Q: What does DFT (r2SCAN) give for interstitial Si near the interface of Si4O5N2 on Si(001) (0.3 Å into the amorphous Si4O5N2 from interface 1, bonded to 1 N + 3 Si at charge +2, bonded to 1 O + 2 Si at charge -2, Fermi level at the VBM of Si, against Si) (remark: one site in one model; includes a wider rearrangement of the stack; the defect moves or rebonds away from this site; not converged with the cell's size; not checked against measurements)?
A: The formation energy (charge +2) is 2.04 eV and the formation energy (charge +1) is 2.02 eV.

Q: What does DD-RSH-CAM give for the Pt interstitial in monoclinic InAl₇N₈ in Cm, No. 8 (chemically ordered alloy) (remark: a lower state may be missing; this method missed its lab check on levels)?
A: The zero phonon line (electron capture at charge +1) is 3.37 eV, the relaxation energy (electron capture at charge +1) is 1.13 eV, the mean phonon energy (electron capture at charge +1) is 58 meV, the classical barrier to nonradiative capture (electron capture at charge +1) is 1.12 eV, the emission peak if radiative (electron capture at charge +1) is 2.25 eV and the emission width at 300 K (electron capture at charge +1) is 0.67 eV.

Task: estimate the RPBE//r2SCAN+rVV10 result for the reaction BCl2* + H* → BCl* + HCl(g) (elimination from an adsorbed fragment; the group's Cl leaves with the other site's H, and its B atom bonds to that site) at neighbouring atoms of two dimers in one row (Ge-BCl2 and Ge-H) on otherwise H-terminated Ge(001)-(2×1) (surface cell area 2.56 nm²) (remark: not checked against measurements; a higher saddle may lie on the way).
Answer: activation barrier 2.44 eV and reverse barrier (from the adsorbed products) 0.59 eV

Task: estimate the rev-vdW-DF2 result for the band of the symmetric C-H stretch of CH3 bonded to Si (3 modes per cell) at the reacting site before the step Cl* + SiMe3* → SiMe3Cl (earlier: SiMe3Cl dissociates at its bond to Cl) on pristine Ir(111) slab (1.0 nm² supercell) (remark: such values missed their lab check in r2SCAN+rVV10).
Answer: harmonic wavenumber (intensity-weighted mean) 2897 cm-1

Q: What does ωB97M-V/SMD//B3LYP-D4 give for the reaction of aqueous OH⁻ with Si(SiH₃)₃-Cl (a cluster model of Si after halogen etching) that breaks the Si-Cl bond (extra explicit H2O: 2, etchant: 1 mol/L, pathway: direct, no adduct) (remark: this method missed its lab check; rough, as its top isn't a saddle)?
A: The gas-phase electronic part of the Gibbs energy barrier at 25 °C is -81.3 kJ/mol, the continuum solvation part of the Gibbs energy barrier at 25 °C is 59.3 kJ/mol, the zero-point part of the Gibbs energy barrier at 25 °C is 5.5 kJ/mol, the thermal enthalpy part of the Gibbs energy barrier at 25 °C is 0.9 kJ/mol and the entropic (-TΔS) part of the Gibbs energy barrier at 25 °C is 48.4 kJ/mol.

Q: What does HSE06 on r2SCAN geometries give for an O vacancy holding one H (charge 0; with one electron trapped on metals) in amorphous In-Zn-O with In:Zn = 1:5 (remark: not checked against measurements; a learned potential made the glass; such forms are almost never the stable ones; most sites may ionize in a larger cell; some sites aren't minima in HSE06; some sites have a separate and much higher structure than the next lower charge's)?
A: The standard deviation of the whole ESR pattern from In, Ga and H hyperfine splittings (mean over 9 sites) is 237.7 mT, the standard deviation of the whole ESR pattern from In, Ga and H hyperfine splittings (lowest of 9 sites) is 5.9 mT, the standard deviation of the whole ESR pattern from In, Ga and H hyperfine splittings (highest of 9 sites) is 692.2 mT and the scatter (1σ) of the standard deviation of the whole ESR pattern from In, Ga and H hyperfine splittings (over 9 sites) is 234.0 mT.

Task: estimate the r2SCAN+rVV10 result for Sr,Ta co-doped antipolar orthorhombic Pbca HfO₂ with 6.25% Sr and 12.5% Ta on the cation sites (fully relaxed, single Hf₂₆Ta₄Sr₂O₆₄ SQS).
Answer: effective coordination number of Ta 6.5, mean bond length of Ta 2.043 Å, effective coordination number of Hf 6.7, mean bond length of Hf 2.133 Å, effective coordination number of Sr 6.8 and mean bond length of Sr 2.384 Å

Q: What does DFT (r2SCAN) give for cubic zirconium(III) nitride in Fm-3m, No. 225 ((100) biaxial tension, equal in-plane strains, zero out-of-plane normal stress)?
A: The strain normal to the plane (at 0.8% biaxial strain) is -0.4 %, the strain normal to the plane (at 2% biaxial strain) is -0.9 %, the strain normal to the plane (at 4% biaxial strain) is -1.6 %, the strain normal to the plane (at 6% biaxial strain) is -2.3 % and the strain normal to the plane (at 8% biaxial strain) is -3.0 %.